Computed values

When Hf₂Pd₉Sn (space group P4/mmm) is calculated with r2SCAN meta-GGA, the ρλ product along the least favorable axis is 104 ×10⁻¹⁶ Ω m².

When CaLa2ScBi4 (space group P2/m) is calculated with r2SCAN+rVV10, the ρλ product along the least favorable axis is 43.5 ×10⁻¹⁶ Ω m².

We ran r2SCAN meta-GGA on Sc₄Ga₃Sn (space group Imm2) and found that its ρλ product along the least favorable axis is 26.4 ×10⁻¹⁶ Ω m².

When Mn₂CrSe₃S (space group Cm) is calculated with r2SCAN meta-GGA, the ρλ product along the least favorable axis is 68.7 ×10⁻¹⁶ Ω m².

We ran r2SCAN meta-GGA on NbVW (space group Imma) and found that its ρλ product along the least favorable axis is 15.4 ×10⁻¹⁶ Ω m².

We ran r2SCAN meta-GGA on Ca₃YAg₄ (space group P4/mmm) and found that its ρλ product along the least favorable axis is 12.3 ×10⁻¹⁶ Ω m².

We ran r2SCAN+U on Ba₃PbFe₂O₉ (space group P3̄m1) and found that its ρλ product along the least favorable axis is 49.8 ×10⁻¹⁶ Ω m² and its charge-current spin polarization Pj is 100 %.

We ran r2SCAN meta-GGA on MgAg₁₂Al₆ (space group R3̄) and found that its ρλ product along the least favorable axis is 16.8 ×10⁻¹⁶ Ω m².

When LuCoC (space group P4₂/mmc) is calculated with r2SCAN meta-GGA, the ρλ product along the least favorable axis is 60.3 ×10⁻¹⁶ Ω m².

When Ta₂Fe₃Al (space group P6₃/mmc) is calculated with r2SCAN meta-GGA, the ρλ product along the least favorable axis is 33.7 ×10⁻¹⁶ Ω m².

When Pd₂InSi (space group Pmmn) is calculated with r2SCAN meta-GGA, the ρλ product along the least favorable axis is 19.5 ×10⁻¹⁶ Ω m².

When LaPdAu3 (space group P21/m) is calculated with r2SCAN meta-GGA, the ρλ product along the least favorable axis is 27.3 ×10⁻¹⁶ Ω m².

We ran r2SCAN meta-GGA on Sc3TiAs4 (space group Cmmm) and found that its ρλ product along the least favorable axis is 22.8 ×10⁻¹⁶ Ω m².

When Ir₂Zn₃Ga (space group C2/c) is calculated with r2SCAN meta-GGA, the ρλ product along the least favorable axis is 21.1 ×10⁻¹⁶ Ω m².

We ran r2SCAN meta-GGA on La₃IrIn₃Si₂ (space group P6̄2m) and found that its ρλ product along the least favorable axis is 61.4 ×10⁻¹⁶ Ω m².

We ran r2SCAN meta-GGA on AgZnGa₅ (space group C2/c) and found that its ρλ product along the least favorable axis is 13.7 ×10⁻¹⁶ Ω m².

We ran r2SCAN meta-GGA on CaHg₃ (space group P6₃/mmc) and found that its ρλ product along the least favorable axis is 14.1 ×10⁻¹⁶ Ω m².

When Sr₂Rh₄SnBi₃ (space group P4̄m2) is calculated with r2SCAN meta-GGA, the ρλ product along the least favorable axis is 38.5 ×10⁻¹⁶ Ω m² and the charge-current spin polarization Pj is 12 %.

When YNi₄ZnAl₂ (space group R3̄m) is calculated with r2SCAN meta-GGA, the ρλ product along the least favorable axis is 20.9 ×10⁻¹⁶ Ω m².

When La₂Ni₄InP₃ (space group P4̄m2) is calculated with r2SCAN meta-GGA, the ρλ product along the least favorable axis is 25.7 ×10⁻¹⁶ Ω m².

When La4Sb2Te (space group I-42d) is calculated with r2SCAN+rVV10, the ρλ product along the least favorable axis is 32.1 ×10⁻¹⁶ Ω m².

We ran r2SCAN meta-GGA on Sc3Zr2Al3 (space group Immm) and found that its ρλ product along the least favorable axis is 21.0 ×10⁻¹⁶ Ω m².

We ran r2SCAN meta-GGA on Mg₂Rh₅GeB₂ (space group P4/mbm) and found that its ρλ product along the least favorable axis is 36.6 ×10⁻¹⁶ Ω m².

When HfTiMn (space group Imma) is calculated with r2SCAN meta-GGA, the ρλ product along the least favorable axis is 22.9 ×10⁻¹⁶ Ω m² and the charge-current spin polarization Pj is 26 %.